Computed values

Cs2GeBr4 (I4/mmm)
functional: DFT-HSE06
formation energy from the elements: -1.4 eV atom⁻¹